First-principles data

r²SCAN predicts that Ag<sub>2</sub>ZnSiSSe<sub>3</sub> (Cm, monoclinic) has a shortest center-to-vertex distance in the Se coordination polyhedron of 2.239 angstrom and a maximum distance from Se to its first-shell neighbors of 2.761 angstrom.
r²SCAN+rVV10 gives Mo2SSe3 (Cm) a shortest center-to-vertex distance in the Se coordination polyhedron of 2.492 angstrom and a maximum distance from Se to its first-shell neighbors of 2.642 angstrom.
r²SCAN gives HfTi3Se8 (C2/m) a shortest center-to-vertex distance in the Se coordination polyhedron of 2.514 angstrom and a maximum distance from Se to its first-shell neighbors of 2.688 angstrom.
HSE06+D3 gives Hf<sub>2</sub>TiSe<sub>6</sub> (C2/m, monoclinic) a shortest center-to-vertex distance in the Se coordination polyhedron of 2.556 angstrom and a maximum distance from Se to its first-shell neighbors of 2.670 angstrom.
r²SCAN predicts that LuInSc<sub>2</sub>Tl<sub>4</sub>Se<sub>8</sub> (C2/m, monoclinic) has a shortest center-to-vertex distance in the Se coordination polyhedron of 2.749 angstrom and a maximum distance from Se to its first-shell neighbors of 2.809 angstrom.
HSE06+D3 gives C<sub>4</sub>H<sub>9</sub>PO<sub>4</sub>Se (Pc, monoclinic) a shortest center-to-vertex distance in the Se coordination polyhedron of 1.934 angstrom and a maximum distance from Se to its first-shell neighbors of 1.939 angstrom.
r²SCAN predicts that In<sub>2</sub>Zr<sub>2</sub>Se<sub>3</sub>S<sub>3</sub> (Pm, monoclinic) has a shortest center-to-vertex distance in the Se coordination polyhedron of 2.768 angstrom and a maximum distance from Se to its first-shell neighbors of 2.794 angstrom.
r²SCAN+rVV10 gives HfTaSeTe<sub>3</sub> (Pm, monoclinic) a shortest center-to-vertex distance in the Se coordination polyhedron of 2.624 angstrom and a maximum distance from Se to its first-shell neighbors of 2.644 angstrom.